{"compound": "Ge vacancy near the SiO2/Si0.5Ge0.5(001) interface (Si0.5Ge0.5 strained to Si)", "system": "z = 6.2 Å into Si0.5Ge0.5, with z = 0 at interface 2, site surrounded by 2 Ge and 2 Si nearest neighbours", "method": "HISS", "remark": "one site in one model; one charge is only metastable; not converged with the cell's size; the same calculation in HSE06 missed its lab check", "transition level above valence band of Si0.5Ge0.5 (+1/0) [eV]": -0.05}